DD-PBE0 on HSE06 geometries run on zinc-blende GaAs (F-43m), vanadium (V, which isn't a vacancy) on Ga's site, charge -1, spin 3/2, about C3v symmetry, nucleus: V with 4 As at 2.50 to 2.51 Å, part of the defect and with the most spin (remark: not checked against measurements) finished: CQ(⁵¹V) = 5.80 MHz
DD-PBE0 on HSE06 geometries run on 4H-CSi, pair made of S at the C position and vanadium at the Si position, 4H polytype, charge +2, spin 1/2, on the quasi-cubic site of C and the quasi-cubic site of Si, about Cs symmetry, nucleus: V with 4 C at 1.88 to 2.33 Å, 1 S at 2.38 Å and 1 Si at 2.61 Å, part of the defect and with the most spin (remark: not checked against measurements) finished: CQ(⁵¹V) = 6.82 MHz
HSE06 run on sinoite (N₂OSi₂), vanadium at the Si position, charge -2, spin 3/2, about C1 symmetry, nucleus: V with 1 O at 1.92 Å and 3 N at 2.04 to 2.05 Å, part of the defect and with the most spin (remark: not checked against measurements) finished: CQ(⁵¹V) = 7.95 MHz, quadrupole asymmetry parameter = 0.45